Simulation summary

Compound, System, Method, Remark, Energy of the final state with respect to the neutral dangling bond plus free NH3 [eV]
a Si dangling bond (backed by three O) near the interface of SiO2 on Si0.5Ge0.5(001) strained to Si, "3.6 Å into the amorphous SiO2 from interface 2, total charge 0, reaction: Si• + NH3 → Si-NH2 + H", DFT-HSE06, one path at one site in one model; the bonds that change differ from those named; an end point may not be fully relaxed; the products have a lower arrangement; not checked against measurements, -0.02